DFT results

| crystal | space group | case | theory | remark | result |
|---|---|---|---|---|---|
| cristobalite-like germanium diselenide | I-42d, #122 | N_i center | DFT-HSE06 | a lower state may be missing; a further charge may be stable; this method missed its lab check | most positive stable charge 1 e; lowest charge state that is stable -1 e |
| amorphous In-Ga-Zn oxide (In:Ga:Zn = 1:3:6) | - | Zn atom (bonded to 4 O; 3.27 Å from the defect) at an O vacancy with one H 3.7 Å away (charge -1; as H on metal; the missing O was bonded to 1 Ga and 3 Zn; the metals nearest to the vacant site are Ga at 1.3 Å, Ga at 1.7 Å, Zn at 2.3 Å, Zn at 3.3 Å and Zn at 3.4 Å) | LAK on r2SCAN geometries | such values missed their lab check; a learned potential made the glass; metals trap two of the electrons, and in HSE06 such forms are almost never as stable as charge +1 | ⁶⁷Zn quadrupole coupling constant (C_Q) -16.1 MHz |
| the reaction Hf(MeCp)2(NH)* → Hf(MeCp)(NH)* + (MeCp)* on Hf/N-terminated HfN(100) | - | - | harmonic transition-state theory on optB88-vdW//rev-vdW-DF2 | the same calculation in rev-vdW-DF2 missed its lab check on barriers; an adsorbate's ring lies on the surface, and has nearly left its metal | log10(k1/s⁻¹), forward step, T = 200 °C 11.0; log10(k1/s⁻¹), forward step, T = 300 °C 11.4; log10(k1/s⁻¹), forward step, T = 400 °C 11.7 |
| aqueous [Sb(C4H4O6)(OH)4]⁻ | - | octahedral, singlet, ligand bound by 1 alcohol O and 1 carboxyl O, protonated at alcohol O and carboxyl O; ligand, in any protonation state: L-tartrate | ωB97M-V/SMD//B3LYP-D4 with no outer waters | - | IAO partial charge of Sb 2.39 e; q(L-tart), IAO -1.33 e; average intrinsic atomic orbital (IAO) charge per OH ligand -0.52 e; IAO charge on the most positive H 0.423 e |
| beta-gallium oxide | - | In_Ga-Li_i associate, charge +1, on the Ga site with 6 O at 1.94 to 2.07 Å | DFT-r2SCAN | - | Bader charge of one O atom 3.1 Å from the defect center -1.34 e; Bader charge of one Ga atom 3.2 Å from the defect center 1.88 e; Bader charge of one O atom 3.2 Å from the defect center -1.30 e; Bader charge of one O atom 3.3 Å from the defect center -1.29 e; Bader charge of one O atom 3.4 Å from the defect center -1.29 e; Bader charge of one O atom 3.8 Å from the defect center -1.30 e |
| a-SiBCN (8 at.% H, Si28B24N54C8H10 supercell) | - | reaction B-C + CH3OH → B-OCH3 + H-C of one molecule with one B-C bond, at one 1.55 Å bond picked as typical, with the attacked B bonded to 2 N and 1 C, and the leaving C to 2 B and 2 Si at angles of 99°, 111° and 118° to the bond | transition-state theory on r2SCAN+rVV10 | not checked against measurements; the glass is a bond-switching model; no tunnelling or back reaction | log₁₀ A (pre-exponential factor A in s⁻¹, with zero-point correction, 25 °C) 14.1; log₁₀ A (pre-exponential factor A in s⁻¹, with zero-point correction, 400 °C) 12.9; log₁₀ A (pre-exponential factor A in s⁻¹, with zero-point correction, 900 °C) 12.6 |
| amorphous multicomponent oxide with In, Ga and Zn cations in a mole ratio of 5:1:6 | - | Zn atom (neighbours O at 1.91, 1.95 and 2.04 Å; H at 1.60 Å; nearest metal In at 2.86 Å; 1.6 Å from the defect) at an O vacancy holding one H (charge -1; as H on metal; the missing O was bonded to 3 In and 1 Zn; nearest metals Zn at 1.7 Å, In at 1.9 Å, In at 2.7 Å, Zn at 3.1 Å and In at 3.2 Å) | LAK on r2SCAN geometries | such values missed their lab check; a learned potential made the glass; metals trap two of the electrons, and in HSE06 such forms are almost never as stable as charge +1 | ⁶⁷Zn quadrupole coupling constant (C_Q) 19.5 MHz; quadrupolar asymmetry 0.39 |
| Mn located at the Σ5 (001) twist grain boundary of bcc Mo | - | one solute atom per 0.99 nm² | DFT-r2SCAN | not checked against measurements | free-surface segregation energy, ΔE_seg^FS, relative to substitutional solute in bulk Mo, for the lowest-energy site on either fracture surface (negative = segregation favored) -1.18 eV |
| an extra La atom in amorphous SiOₓ with x = 1.75 | - | charge +3, mean over cells' lowest sites | DFT-r2SCAN | the glass is a bond-switching model | M_tot 0.0 μ_B |
| hydrogen interstitial near the interface between orthorhombic Hf0.5Zr0.5O2(100) and amorphous Al2O3 | - | 0.2 Å into the orthorhombic Hf0.5Zr0.5O2 from interface 2, bonded to 1 O at charge +1, bonded to 1 Al at charge -1 | DFT-HSE06 | one site in one model; its depth differs with its charge; this method missed its lab check | trap level Et(+1/-1) referenced to EV of orthorhombic Hf0.5Zr0.5O2 3.77 eV; (+1/-1) CTL below the CBM of orthorhombic Hf0.5Zr0.5O2 1.79 eV; +1/-1 trap level above the valence band edge of amorphous Al2O3 3.29 eV; (+1/-1) charge transition level below the CBM of amorphous Al2O3 2.14 eV |
| elementary step HI_ad → H_ad + I_ad on the Ir(111) surface in the presence of 7.8 coadsorbed CO per nm² | - | 1.03 nm² cell | rev-vdW-DF2 | not checked against measurements; the layer rearranges into a higher form than its reference, and a lower one may exist; an adsorbed state may be short-lived | energy change of the surface reaction, each species adsorbed on its own -1.63 eV |
| (101) surface of α-cristobalite SiO2 with 4.9 Q³ silanols per nm² | - | reaction O-H* + Si2Cl6 + NMe3 → O-Si(SiCl3)Cl2* + NMe3·HCl (first ligand exchange; SiCl3 = trichlorosilyl), 1.63 nm² cell | HSE06-D3(BJ)//r2SCAN+rVV10 | not checked against measurements; other bonds change too | reaction energy after byproduct desorption, relative to the separated reactants -1.42 eV; reaction energy from isolated reactants to adsorbed products (before desorption) -2.85 eV; desorption energy of the gas-phase product 1.43 eV |
| [Ru(C3H2O4)2(OH)(H2O)]²⁻ anion in water | - | octahedral, doublet, ligand bound by 4 carboxyl O; ligand, in any protonation state: malonate | ωB97M-V/SMD//B3LYP-D4 with no outer waters | - | WBI_min(Ru–O_carboxyl) 0.35; highest WBI among the bonds from Ru to the ligand's carboxyl O atoms 0.41; WBI(Ru–OH) 0.65; Wiberg bond order between Ru and coordinated water 0.26 |
| pre-reaction complex of the gas-phase protolysis SnCl4 + HN(CH3)2 → Sn(N(CH3)2)Cl3 + HCl | - | singlet | r2SCAN-D4//ωB97X-D3(BJ) | not checked against measurements | ΔH(298 K) relative to separated reactants -82.3 kJ mol⁻¹ |
| a-In-Ga-O (cation ratio In:Ga = 1:5) | - | O atom (bonded to 1 In and 2 Ga at 1.84 to 2.40 Å), defect-free, quenched sample 4 | HSE06 on r2SCAN geometries | such values missed their lab check; a learned potential made the glass | ¹⁷O quadrupolar coupling constant C_Q 5.20 MHz |
| N2H4* → NH2NH* + H* on acac-precovered Ru(10-15) (1.8 acac/nm²) | - | 1.69 nm² cell, acac: acetylacetonate | harmonic transition-state theory on rev-vdW-DF2 | this method missed its lab check on clean surfaces' barriers; any barrier to entering the layer is left out | log10 of the reactive sticking probability at 300 °C, assuming no blocking by the layer 0.0 |